First-principles data

[PBEsol] Ti2Nb2C3 (P-1), neutral Ti-on-Nb antisite, 28-atom cell: density of states within about 0.4 eV of the Fermi energy = 0.392 states/eV per atom
[r2SCAN] HfGaAl (001) (P4/nmm), 7.0 Å thick film: ⟨d_NN⟩ = 2.732 Å, vertical distance between the film's topmost and bottommost nuclei = 4.521 Å, minimum distance between any two atoms = 2.732 Å
[HSE12s] CaCo2B2N (100) (I4/mmm), 5.1 Å thick film: total magnetic moment per atom = 0.60 Bohr magnetons per atom
[r2SCAN] Zr3Fe2Ir (P4/mmm): density of states within about 0.4 eV of the Fermi energy = 0.591 states/eV per atom, DOS spin polarization near E_F = 15.92 %, largest atomic spin magnetic moment = 1.422 μB
[LDA] W2Mo2SSe7 (P3m1), neutral vacancy on the Mo sublattice (next to 6 Se), vs. pure elements, 36 atoms/cell (remark: doubtful: it includes the strain energy of another functional's geometry): E_form = 5.61 eV
[r2SCAN] Ru4Ge3Si3 (C2): a-axis length = 7.939 Å, b lattice parameter = 8.077 Å, c-axis lattice parameter = 9.040 Å
[HSE06] Ba2Sc2O5 (Pbam), P on the O site (site 2 of 3), substituted fraction x = 1/20: a-axis length = 5.987 Å, b lattice parameter = 11.81 Å, c-axis lattice parameter = 4.134 Å, average distance from the dopant site to its 2 nearest neighbors = 2.468 Å, ΔV/V (per-atom volumes) = 4.283 %
[PBEsol] Sc4BiTeSe2 (I-4m2): density of states within about 0.4 eV of the Fermi energy = 0.570 states/eV per atom, energy of mixing ΔE_mix (reference states: Sc4BiTe3 and Sc4BiSe3, both in space group I4/mmm) = 9.523 meV atom⁻¹
[HSEsol] alpha-pentatantalum trisilicide (I4/mcm): density of states within about 0.4 eV of the Fermi energy = 0.300 states/eV per atom
[HSE06] Au2CuIn2Sn (P-4m2), Pd on the Cu site, substituted fraction x = 1/4: density of states within about 0.4 eV of the Fermi energy = 0.324 states/eV per atom
[HSE06] La5Ru2Au (Fmmm), Ni substituting for Ru, 1 in 8: density of states within about 0.4 eV of the Fermi energy = 0.796 states/eV per atom
[LDA] In3Ga4Sb7 (P1), neutral Sb self-interstitial, vs. pure elements, 28 atoms/cell (remark: doubtful: it includes the strain energy of another functional's geometry): E_form = 2.62 eV
[PBEsol+SOC] NpOS (100) (P4/nmm), 9.4 Å thick film (remark: doubtful): workfunction = 4.83 eV
[BEEF-vdW] 4Hc-tantalum diselenide (P63mc), Sn on the Ta site (site 1 of 2), substituted fraction x = 1/12 (remark: doubtful: it includes the strain energy of another functional's geometry): substitutional energy = 3.18 eV
[PBEsol] cadmium pyroniobate (C2/m): photon energy at which the absorption coefficient reaches 10 μm⁻¹ = 3.514 eV, spectral reflectance at 589 nm = 14.76 %, real part of the complex refractive index at 589 nm = 2.248, extinction coefficient k at 589 nm = 0.000, real part of the complex refractive index at 193 nm = 2.419, extinction coefficient k at 193 nm = 1.011
[PBEsol] A15 Nb3Sn (Pm-3n), Ca substituting for Nb, 1 in 24: density of states within about 0.4 eV of the Fermi energy = 1.065 states/eV per atom
[r²SCAN+rVV10] K3NaZn2Sn2 (Pm), Ca on the K site (site 3 of 3), substituted fraction x = 1/12: theoretical largest energy gap near the Fermi level = 0.215 eV, theoretical energy gap between occupied and unoccupied states = 0.000 eV
[PBEsol] RhCoNi4Al6 (Pmm2), neutral vacancy on the Ni sublattice (site 4 of 4), simulation box of 24 atoms (remark: doubtful): total magnetic moment per cell = 0.645 μB
[MACE-MPA-0 (machine-learned potential)] Nb6Zr2VCr3 (Cmmm): VRH shear modulus G = 16.89 GPa, modulus of elasticity (Hill average) = 48.87 GPa, highest Γ-point phonon frequency of the simulation cell = 208.5 cm⁻¹, energy of mixing ΔE_mix (reference states: Nb2VCr and Nb2ZrCr, both in space group P4/mmm) = 48.53 meV atom⁻¹, isotropic Poisson ratio (VRH) = 0.447, aggregate compressional wave velocity V_P = 4.762 km s⁻¹
[HSE06] Si2CN4 (Aea2), Ru on the Si site, substituted fraction x = 1/8: theoretical largest energy gap near the Fermi level = 1.975 eV, theoretical energy gap between occupied and unoccupied states = 1.975 eV
[PBEsol] Ti3Ta2C4 (001) (C2/m), 13.0 Å thick film: γ_surf = 2.85 J m-2
[PBEsol+D3(BJ)] MgZnO2 (P-4m2), (100) surface, 14.6 Å film (remark: doubtful: it includes the strain energy of another functional's geometry): γ_surf = 1.55 J m-2
[r2SCAN] Ge5Si4C (Cm), neutral vacancy on the Si sublattice (site 3 of 4), simulation box of 30 atoms: density of states within about 0.4 eV of the Fermi energy = 0.260 states/eV per atom
[PBEsol] Ga2PSb, (010)-oriented slab, t_film ≈ 7 Å, surface ∥ parent {11-20}_hex: a-axis length = 6.338 Å, b lattice parameter = 7.108 Å, ⟨d_NN⟩ = 2.527 Å, separation of the outermost nuclei along the surface normal = 5.601 Å
[r2SCAN] La2Rh2Pd (100) (P4/mbm), 7.4 Å thick film: theoretical energy gap = 0.00 eV
[OFR2] Ti5Al2C2N (R-3m), neutral interstitial O atom, vs. pure elements, 40 atoms/cell (remark: doubtful: it includes the strain energy of another functional's geometry): E_form = -3.73 eV
[PBEsol+DMFT] Ti2CO (I41/amd), N on the C site, substituted fraction x = 1/8: largest lasting magnetic moment of any d shell in the paramagnetic regime = 0.132 μB, highest instantaneous on-site magnetic moment of the d electrons = 1.504 μB
[SevenNet-l3i5+D3(BJ) (machine-learned potential)] CsIF (I4/mmm): lowest zone-center optical phonon frequency (negative if imaginary) = 31.43 cm⁻¹
[r²SCAN+rVV10] VPt3Se8 (P2/m): density of states within about 0.4 eV of the Fermi energy = 0.305 states/eV per atom, DOS spin polarization near E_F = 37.82 %, largest atomic spin magnetic moment = 1.740 μB
[r²SCAN+rVV10] zircon-type lutetium orthovanadate, W on the Lu site, 25% W doping: total magnetic moment per cell = 1 μB, largest atomic spin magnetic moment = 1.322 μB
[PET-OMAD-S (machine-learned potential)] InPb2I5 (Fmmm), neutral vacancy on the Pb sublattice (site 2 of 2), vs. pure elements, 32 atoms/cell (remark: doubtful: the cell's symmetry or starting geometry may have kept it from a lower structure): E_form = 1.89 eV
[HISS] SrRhCoSi2 (100) (I-4m2), 8.0 Å thick film: theoretical energy gap = 0.00 eV